Formula & Symmetry & Theory & Largest lasting moment of a d shell in the paramagnet [μB] & Largest instantaneous moment of a d shell [μB] & Mass enhancement of the quasiparticles \\
\hline
CaCuO2 & P4/mmm & PBEsol+DMFT & 0.235 & 0.792 & 2.071 \\
ZrNi$_{2}$Si$_{2}$ & I4/mmm & PBEsol+DMFT & 0.055 & 0.966 & 1.142 \\